DFT results

compound  case  theory  remark  reaction energy before product desorption, relative to the separated reactants, with the surface annealed [eV]
hydroxylated m-HfO$_2$($\bar{1}$11) (2.3 terminal OH/nm², 2.3 bridging OH/nm²)  reaction Hf(NEtMe)4 → Hf(NEtMe)3* + NEtMe* (with further changes of bonds; Hf(NEtMe)4 = tetrakis(ethylmethylamido)hafnium), 1.31 nm² periodic slab model  rev-vdW-DF2//r2SCAN+rVV10  not checked against measurements; other bonds change too  -2.80